With HSEsol, we obtain for Al2GaAs3 (space group #36) a conduction-band effective mass of 0.29 m_e.
Calculations on ordered Cd0.25Zn0.75Se0.5Te0.5 (space group #160) with Stillinger-Weber (force field) (remark: without LO-TO splitting) yield an ω_max(Γ) of 311 cm⁻¹.
With HSEsol, we obtain for the (11-20) surface of CdHg2ZnS4 (space group P3m1) (4.0 Å film) an IP of 6.40 eV.
Calculations on Ni2NbMn5Ta4 (space group #12) with PBEsol yield a cell volume per atom of 13.3 Å3/atom.